Simulation summary

1. KSc₂SbSe₂ in P-3m1: r2SCAN crystal density 4.33 g/cm3, cohesion energy 4.37 eV/atom